Mg4La6BC (C2/m)
functional: r2SCAN
energy of mixing from Mg2La3C and Mg2La3B in the Cmmm structure: 1.224 meV/atom